According to DD-RSH-CAM, vanadium substituting for Zr in polar orthorhombic zirconium(IV) oxide (remark: less sure for a partly filled d or f shell; a charge may not be stable; the carriers may be the host's own; this method missed its lab check) has a (2−/3−) defect level above the top of the valence band of 6.24 eV and a (2−/3−) defect level below the bottom of the conduction band of 0.23 eV. At the PBEsol + transition-state theory with r²SCAN vibrations level, a Pt self-interstitial in cubic platinum dialuminide (Fm$\bar{3}$m, No. 225) (remark: the same calculation in r2SCAN missed its lab check on diffusion in compounds) shows a base-10 logarithm of the defect diffusivity in cm²/s at 300 °C of -23.3. According to r²SCAN+rVV10, the reaction iPrOH → OiPr* + H* (by O-H scission, opening one of the surface's Si-O bonds; iPrOH = isopropanol) on methylated amorphous SiO$_2$ with 2.8 Si-CH$_3$/nm² and 1.4 OH/nm² (model of SiOCH) (1.45 nm² cell) (remark: this method missed its lab check on barriers; one patch of a glass that a learned potential made; the slab may have a lower form) has a surface reaction barrier starting from the adsorbed state of 1.47 eV and an E$_{TS}$ − E(separated reactants) of 0.63 eV. According to CCSD(T)//ωB97X-D3(BJ), the gas-phase ion-pair formation e⁻ + FeOBr → FeBr⁺ + O⁻ + e⁻ (remark: not checked against measurements; some of this molecule's thresholds have a large triples correction) has a 0 K thermochemical threshold energy of 11.34 eV. According to r2SCAN meta-GGA, an interstitially incorporated N$_2$ molecule in amorphous InGaZnO$_4$ prepared by melt quenching at 270 K/ps (charge 0, as an N2 molecule, with N bonded to Zn at 2.41 Å, and N bonded to no metal) (remark: a learned potential made the glass) has a distance between the two bonded nitrogen atoms of 1.095 Å, a wavenumber of the highest harmonic normal mode of the defect in a frozen host of 2375 cm^-1 and an average Bader effective charge of the N in question of -0.04 e. According to LC-ωPBE-D3(BJ)/SMD//B3LYP-D4, the aqueous cleavage of the Si-O bond of Si(CH2Cl)(OH)2-OSiH3 (a cluster model of a low-k film or a silane's monolayer) by HF (3 further explicit waters, etchant at 1 mol/L, associative path) (remark: this method missed its lab check; in ωB97M-V/SMD it lies below a neighboring minimum, so is no barrier from that side) has a ΔG of TS2 vs. separated reactants (H transfer, 25 °C) of 45.6 kJ/mol and a ΔG(TS3, Si–O cleavage) vs. separated reactants at 25 °C of 47.3 kJ/mol. At the HISS level, a substitutional C atom adjacent to a H interstitial in diamond cubic elemental silicon (Fd$\bar{3}$m, No. 227) (net spin 0 μB at charge +1 and 1 μB at charge 0) (remark: such values missed their lab check) shows a vertical emission energy for radiative electron capture at charge state +1 of 0.98 eV, a vertical photoionisation energy for electron release from charge state 0 of 1.20 eV, a vertical emission energy for recombination of a valence band hole with the defect in charge state 0 of 0.22 eV and a vertical absorption energy for exciting a valence band electron to the defect at charge +1 of 0.44 eV. According to r²SCAN+rVV10, AlN in the wurtzite structure ((0001) film at 0% biaxial strain, lowest unconstrained path found for polarization reversal in 48 formula units) has a volume per cation at the transition state of 21.05 Å3, a c/a ratio at the transition state of 1.626 and a calculated energy band gap (at the transition state) of 4.5 eV. According to RPBE on rev-vdW-DF2 geometries, 1H-NbS$_2$ monolayer, free-standing, with one top-side S point vacancy and one Pt atom (remark: not checked against measurements; from below, a trap on the path costs more to leave) has an energy barrier for penetration through the sheet from above, measured from the landing site of 2.16 eV and a penetration barrier from below, relative to the landing site of 0.93 eV. According to a collision-limit estimate on ωB97M(2)//PBE0-D3(BJ), the gas-phase reaction AlCl3(AsH3) → AlCl3 + AsH3 (remark: not checked against measurements) has a log10 of the upper limit to the high-pressure-limit rate constant (s⁻¹) at 200 °C of 10.3, a log10 of the upper limit to the high-pressure-limit rate constant (s⁻¹) at 300 °C of 11.5 and a log10 of the upper limit to the high-pressure-limit rate constant (s⁻¹) at 400 °C of 12.3. According to PBEsol ΔSCF on r²SCAN+rVV10 geometries, a Hf atom (in Cl3Hf; bonded to 3 Cl, and to 3 N of the surface) of the adsorbed product of the step HfCl4 → HfCl3* + Cl* on bare β-Si3N4(0001) (coverage 0.67 per nm²) (remark: not checked against measurements; the surface is metastable, as it has a lower form; the product may have lower forms; less sure, as electrons probably drifted into a level that the hole pulls down; less sure for a transition metal in a compound) has a shift in Hf 4f7/2 core ionisation energy relative to hafnium attached to 4 Cl in HfCl$_4$ gas of -1.44 eV. According to r²SCAN+rVV10, a surface Al atom (bonded to F and 4 O, and to F of the adsorbate; 1.8 Å below the adsorbate-free surface's top heavy atom) beside intact adsorbed MoF6 on amorphous Al$_2$O$_3$ surface with F at an areal density of 7.2 atoms/nm² (coverage 0.90 per nm²) (remark: one small patch, and a learned potential made the glass; the surface is metastable, as it has a lower form; at best metastable, as a reacted form is lower) has an interatomic distance between bonded Al and F atoms of 1.82 Å, a d$_{min}$(Al–O) of 1.82 Å, a longest Al-O bond distance of 2.02 Å and a bond length between surface Al and adsorbate F of 1.95 Å.